DFT results

Crystal; Symmetry; Case; Method; Remark; Result
triclinic ZrMo3Co3NiSi4; P1, #1; -; r²SCAN; -; compression modulus 238 GPa
monoclinic In16SnSe8S15; Cm, #8; -; HSEsol; -; calculated band gap Eg 1.70 eV
tetragonal beryllium tin arsenide (BeSnAs2); P-4m2, #115; face: (0 0 1); r²SCAN; -; "weighted surface energy γ̄ (Wulff shape) 0.82 J/m2; degree of flatness of the equilibrium particle shape 1.12; particle elongation (Gibbs–Wulff construction) 1; sphericity Ψ of the equilibrium particle shape 0.94; energy of formation of a 5 nm nanocrystal -0.094 eV per atom; {001} Wulff area fraction 12 %"
Cr2(TeO3)3; P63/m; -; HSE06; -; calculated band gap Eg 4.38 eV
B20 RuGe; P2_13, #198; -; r²SCAN; -; atomic volume 14.3 A^3/atom
rhombohedral gold titanium nitride (Au2Ti6N5); R-3m, #166; (0001) slab; r²SCAN; -; E_vac − EF 4.26 eV
hexagonal MgZr16CdC8Te6; P-6, #174; -; r²SCAN; -; atomic volume 18.3 A^3/atom
monoclinic Sc3Ti5SbO16; C2/m, #12; -; r²SCAN; -; enthalpy of formation -3.24 eV per atom
orthorhombic YIr3Sn2 intermetallic; Pmmn, #59; -; r²SCAN; -; enthalpy of formation -0.49 eV per atom
monoclinic aluminum tantalum oxide (AlTaO4); C2/m, #12; -; r²SCAN; -; enthalpy of formation -3.20 eV per atom
Cs3Ta14W8Sn2Sb4; C2/m; -; r2SCAN+rVV10; -; "G-modulus 20 GPa; elastic modulus (E) 54 GPa"
tetragonal Ba3Sc2Te2O12(103) surface; P-4m2, #115; -; r²SCAN; -; surface energy per unit area 1.21 J/m2
Mg4CdTe5; I-4; (120) surface; r2SCAN+rVV10; -; surface energy per unit area 0.45 J/m2
monoclinic Ba4P2S(13-1) surface; Cc, #9; -; r2SCAN+rVV10; may be polar; surface energy per unit area 0.71 J/m2
monoclinic La5Y5Th5H4O20F6; Cm, #8; Ca_{Y}; r2SCAN, against HSE06's band edges; -; "acceptor level above the VBM 1.02 eV; ionisation energy of the defect's deepest level with respect to the closer band edge 1.02 eV"
Cs2ZnTe2; P-4m2; -; r2SCAN+rVV10; -; atomic volume 38.1 A^3/atom